DFT results

Calculations on a beryllium-on-gallium substitution (Be_Ga) in monoclinic gallium(III) oxide (charge 0, spin 1/2, on the Ga site with 4 O at a mean 1.84 Å, about Cs symmetry, nucleus: Ga with 4 O at 1.83 to 1.88 Å, 4.38 Å from the atom with the most spin) with DD-PBE0 on HSE06 geometries yield a quadrupole coupling eQVzz/h of ⁶⁹Ga of 18.0 MHz and a net spin on the atom (in its Voronoi cell) of 0.000 electrons.
With DD-PBE0 on HSE06 geometries, we obtain for Fe on Ga's site next to P on N's site in wurtzite GaN (P63mc) (charge -1, spin 2, about Cs symmetry, nucleus: Ga with 4 N at 1.90 to 1.96 Å, 3.22 Å from the atom with the most spin, mean of 2 alike) a quadrupole coupling eQVzz/h of ⁶⁹Ga of -12.7 MHz and a net spin on the atom (in its Voronoi cell) of 0.007 electrons.